Computed values

La2Hf2Ta2N5 [P-3m1] by r2SCAN meta-GGA → D_calc 11.51 g/cm³, ΔE vs. competing phases 101 meV per atom, cohesive energy of the solid 6.97 eV per atom, D(EF) 0.29 per eV per atom
RbAgBr4 [P21/c] by r2SCAN+rVV10 → D_calc 4.42 g/cm³, cohesive energy of the solid 2.47 eV per atom
NpSeS [Cmcm] by r2SCAN meta-GGA → D_calc 8.02 g/cm³, cohesive energy of the solid 5.09 eV per atom, D(EF) 0.692 per eV per atom
Li5LuS4 [P-42m] by r2SCAN meta-GGA → D_calc 2.94 g/cm³, ΔE vs. competing phases 125 meV per atom, cohesive energy of the solid 4.02 eV per atom
RbTl2LuF6 [P21/c] by DFT (PBE) → D_calc 6.06 g/cm³, ΔE vs. competing phases -9 meV per atom, cohesive energy of the solid 4.47 eV per atom
YCu7O12 [Im-3] by r2SCAN meta-GGA → D_calc 6.39 g/cm³, ΔE vs. competing phases 24 meV per atom, cohesive energy of the solid 4.31 eV per atom
Tl2SnTe2 [P-3m1] by r2SCAN+rVV10 → D_calc 7.57 g/cm³, cohesive energy of the solid 2.92 eV per atom, D(EF) 0.024 per eV per atom
InGaTe2I2 [P3m1] by r2SCAN+rVV10 → D_calc 5.18 g/cm³, ΔE vs. competing phases 31 meV per atom, cohesive energy of the solid 2.74 eV per atom
Y2Co15Ni2 [R-3m] by r2SCAN meta-GGA → D_calc 8.19 g/cm³, ΔE vs. competing phases 20 meV per atom, cohesive energy of the solid 4.73 eV per atom, D(EF) 0.85 per eV per atom
Mo2ZnN [P63/mmc] by r2SCAN meta-GGA → D_calc 8.95 g/cm³, cohesive energy of the solid 4.54 eV per atom, D(EF) 0.61 per eV per atom
CsBa2Cr2F11 [I4/mmm] by DFT (PBE) → D_calc 4.17 g/cm³, cohesive energy of the solid 4.80 eV per atom
KWO3 [Pm-3m] by DFT (PBE) → D_calc 7.26 g/cm³, ΔE vs. competing phases 26 meV per atom, cohesive energy of the solid 5.85 eV per atom, D(EF) 0.21 per eV per atom